DFT results

At the r2SCAN on r2SCAN+rVV10 geometries level, a surface O atom (bonded to 3 Hf, and to Hf of the adsorbate; 0.3 Å below the adsorbate-free surface's top heavy atom) beside intact adsorbed HfI4 on pristine monoclinic HfO2(-111) (coverage 0.76 per nm²) shows an O Bader charge (ground state) of -1.34 e and a Q_Bader of O (final state, incl. core-hole charge) of -0.83 e. According to r2SCAN on r2SCAN+rVV10 geometries, a surface O atom (bonded to Si, and to Sb of the adsorbate; 0.4 Å below the adsorbate-free surface's top heavy atom) beside the adsorbed product of the step O-H* + Sb(NMe2)3 → O-Sb(NMe2)2* + HNMe2 on α-cristobalite SiO2(101) with 4.9 single silanols per nm² (coverage 0.61 per nm²) (remark: the product may have lower forms) has an O Bader charge (ground state) of -1.47 e. At the DFT (r2SCAN) level, an O monovacancy complexed with a Sr substitutional on Zr in baddeleyite (ZrO2) (charge -2, on the O site with 3 Zr at 2.05 to 2.16 Å) (remark: the vacancy's electrons may be shared out unevenly) shows a 2-atom average of the O net atomic charge (Bader) at 3.1 Å from the defect center of -1.33 e, a 2-atom average of the O net atomic charge (Bader) at 3.3 Å from the defect center of -1.36 e, an O Bader charge (one atom, 3.4 Å from the defect center) of -1.35 e, an O Bader charge (one atom, 3.5 Å from the defect center) of -1.39 e, a Zr Bader charge (one atom, 3.8 Å from the defect center) of 2.65 e and an O Bader charge (one atom, 3.9 Å from the defect center) of -1.37 e.